DFT results

Crystal	Symmetry	Case	Method	Remark	Result	lab value
ordered Hf0.75Zr0.25Se2	#12	+2% equibiaxial strain in (100)	r2SCAN+rVV10	-	orientationally averaged effective hole mass (harmonic average) 0.553 mₑ	-
ordered AlP0.75As0.25	#8	-	RPBE+D3	-	orientationally averaged effective hole mass (harmonic average) 0.328 mₑ	-
HfZrSiO6	#3	P = 0.5 GPa	GGA-PBEsol	doubtful	orientationally averaged effective hole mass (harmonic average) 2.361 mₑ	-
wurtzite MgTe	#186	(10-10) in-plane biaxial strain of +3%, no out-of-plane cell relaxation	r2SCAN+SOC	-	orientationally averaged effective hole mass (harmonic average) 0.482 mₑ	-
CdSr3F8	#221	-	GGA-PBEsol	-	orientationally averaged effective hole mass (harmonic average) 3.800 mₑ	-
Pb3Hg3Sb2WO14	#150	-	GGA-PBE	doubtful	orientationally averaged effective hole mass (harmonic average) 1.575 mₑ	-
ZrCl4	#13	ε = -4.5% along [010], all other strain components zero	r2SCAN meta-GGA	doubtful	orientationally averaged effective hole mass (harmonic average) 1.671 mₑ	-
zinc blende SiC	-	-	DFT-LDA	-	orientationally averaged effective hole mass (harmonic average) 0.500 mₑ	hole mass 0.45 m_e (3C)
In2CdSe4	#111	-0.5% equibiaxial strain in (001)	GGA-PBEsol	-	orientationally averaged effective hole mass (harmonic average) 0.719 mₑ; total energy per atom referenced to zero strain 0.262 meV per atom; mean in-plane normal stress in the tension-positive convention -0.267 GPa	-
YKS2	#166	-	RPBE	-	orientationally averaged effective hole mass (harmonic average) 0.622 mₑ	-
GaAlP2	P3m1	-	GGA-PBEsol	-	orientationally averaged effective hole mass (harmonic average) 0.322 mₑ	-
ordered Mg0.5Zn0.5SiO3	#146	-3.6% uniaxial strain parallel to [11-20]	PBE+D3(BJ)	doubtful	orientationally averaged effective hole mass (harmonic average) 2.117 mₑ	-
GaB4N5	#160	+1% equibiaxial strain in (10-10)	r2SCAN+rVV10	-	orientationally averaged effective hole mass (harmonic average) 0.885 mₑ	-
Y3LuO6	R3	+3.6% biaxial strain in the (0001) plane	GGA-PBEsol	-	orientationally averaged effective hole mass (harmonic average) 1.187 mₑ	-
ScInN2	R-3m	+4.5% uniaxial strain along [1-100]	GGA-PBE	-	orientationally averaged effective hole mass (harmonic average) 0.424 mₑ; total energy per atom referenced to zero strain 20.07 meV per atom; uniaxial stress σ (positive in tension) 11.19 GPa	-
ordered KTa0.5Nb0.5O3	#99	-2% equibiaxial strain in (001)	revPBE	doubtful	orientationally averaged effective hole mass (harmonic average) 1.695 mₑ	-